Calculated properties

Compound	Space group	Method	Cell length a [angstrom]	Unit-cell edge length c [angstrom]
Ga$_2$Pd$_3$Mn	P4/mmm	DFT (r2SCAN)	3.090	9.218